Computed values

[LAK on r2SCAN geometries] InGaZnO4 (amorphous, low density, 5.53 g/cm³), O atom (neighbours Ga at 1.85 Å (which has 4 O), Zn at 1.86 Å (2 O), Ga at 1.87 Å (4 O); 3.16 Å from the defect) at an O vacancy (charge +1; the missing O was bonded to 2 Ga and 2 Zn; nearest metals Zn at 1.8 Å, Ga at 2.1 Å, Ga at 2.4 Å, Zn at 2.6 Å and Ga at 3.1 Å) (remark: a learned potential made the glass; this form is never the stable one in HSE06): Ns↑ − Ns↓ in the atom's PAW sphere = 0.008 electrons, p spin population ρp inside the atom's PAW sphere = 0.095 electrons
[DFT (r2SCAN)] gallium zinc oxide (amorphous, 1 Ga per 1 Zn), O atom (neighbours Ga at 1.82 Å (which has 3 O), Ga at 1.86 Å (4 O), Zn at 2.00 Å (4 O); 2.88 Å from the defect) at an O vacancy holding one H (charge 0; as H on metal; the missing O was bonded to 1 Ga and 2 Zn; nearest metals Zn at 1.5 Å, Zn at 2.1 Å, Ga at 2.7 Å, Ga at 3.0 Å and Ga at 3.4 Å) (remark: a learned potential made the glass; this form is never the stable one in HSE06): Ns↑ − Ns↓ in the atom's PAW sphere = 0.006 electrons, p spin population ρp inside the atom's PAW sphere = 0.081 electrons
[HSE06 on r2SCAN geometries] amorphous In-Ga-Zn oxide (In:Ga:Zn = 5:1:6), O atom (neighbours Ga at 1.86 Å (which has 3 O), Zn at 1.88 Å (3 O), Zn at 2.01 Å (4 O), In at 2.60 Å (6 O); 2.75 Å from the defect) at an O vacancy (charge +1; the missing O was bonded to 1 In, 1 Ga and 1 Zn; nearest metals Zn at 1.7 Å, Ga at 1.9 Å, In at 2.7 Å, Zn at 3.3 Å and Zn at 3.3 Å) (remark: a learned potential made the glass; it may ionize in a larger cell; this form is never the stable one in HSE06): Ns↑ − Ns↓ in the atom's PAW sphere = 0.005 electrons, p spin population ρp inside the atom's PAW sphere = 0.048 electrons
[HSE06 on r2SCAN geometries] gallium zinc oxide (amorphous, 5 Ga per 1 Zn), Ga atom (neighbours O at 1.81, 1.82, 1.82 and 1.93 Å; nearest metal Ga at 2.87 Å; 3.09 Å from the defect) at an O vacancy holding one H (charge 0; as H on metal; the missing O was bonded to 2 Ga and 1 Zn; nearest metals Ga at 1.8 Å, Ga at 2.0 Å, Zn at 2.4 Å, Ga at 3.1 Å and Ga at 3.1 Å) (remark: a learned potential made the glass; this form is never the stable one in HSE06): Ns↑ − Ns↓ in the atom's PAW sphere = -0.002 electrons, p spin population ρp inside the atom's PAW sphere = -0.003 electrons, d contribution to the atomic spin moment inside the PAW sphere = 0.000 electrons
[HSE06 on r2SCAN geometries] amorphous InGaZnO_x (In/Ga/Zn molar ratio 1/1/4), Ga atom (neighbours O at 1.92, 1.94, 1.94 and 2.03 Å; nearest metal Zn at 2.80 Å; 1.77 Å from the defect) with the most spin in its sphere at an O vacancy (charge +1; the missing O was bonded to 1 In, 1 Ga and 2 Zn; nearest metals Ga at 1.8 Å, Zn at 2.2 Å, In at 2.5 Å, Zn at 2.6 Å and Zn at 3.2 Å) (remark: a learned potential made the glass; this form is never the stable one in HSE06): Ns↑ − Ns↓ in the atom's PAW sphere = 0.089 electrons, p spin population ρp inside the atom's PAW sphere = 0.078 electrons, d contribution to the atomic spin moment inside the PAW sphere = 0.015 electrons
[DFT (r2SCAN)] amorphous In-Ga-Zn oxide (In:Ga:Zn = 1:3:2), O atom (neighbours Ga at 1.84 Å (which has 4 O), Ga at 1.84 Å (3 O), Zn at 2.09 Å (5 O); 2.59 Å from the defect) at an O vacancy (charge +1; the missing O was bonded to 1 In, 1 Ga and 2 Zn; nearest metals Ga at 1.6 Å, Zn at 1.8 Å, In at 2.6 Å, Zn at 2.8 Å and Ga at 3.4 Å) (remark: a learned potential made the glass; this form is never the stable one in HSE06): Ns↑ − Ns↓ in the atom's PAW sphere = 0.004 electrons, p spin population ρp inside the atom's PAW sphere = 0.058 electrons
[DFT (r2SCAN)] amorphous InGaZnO_x (In/Ga/Zn molar ratio 1/2/1), In atom (neighbours O at 2.00, 2.10, 2.16, 2.17 and 2.27 Å; nearest metal Zn at 3.10 Å; 4.78 Å from the defect) at an O vacancy holding one H (charge 0; as H on metal; the missing O was bonded to 1 In and 2 Ga; nearest metals Ga at 1.9 Å, Ga at 1.9 Å, Zn at 3.0 Å, Ga at 3.1 Å and Ga at 3.2 Å) (remark: a learned potential made the glass; this form is never the stable one in HSE06): Ns↑ − Ns↓ in the atom's PAW sphere = 0.010 electrons, p spin population ρp inside the atom's PAW sphere = 0.006 electrons, d contribution to the atomic spin moment inside the PAW sphere = 0.001 electrons
[HSE06 on r2SCAN geometries] amorphous InGaZnO_x (In/Ga/Zn molar ratio 2/1/2), O atom (neighbours Ga at 1.79 Å (which has 4 O), In at 2.10 Å (5 O), In at 2.10 Å (5 O); 2.12 Å from the defect) at an O vacancy (charge +1; the missing O was bonded to 2 In, 1 Ga and 1 Zn; nearest metals Zn at 1.9 Å, In at 2.2 Å, Ga at 2.4 Å, In at 2.6 Å and Zn at 3.1 Å) (remark: a learned potential made the glass; it may ionize in a larger cell; this form is never the stable one in HSE06): Ns↑ − Ns↓ in the atom's PAW sphere = 0.006 electrons, p spin population ρp inside the atom's PAW sphere = 0.028 electrons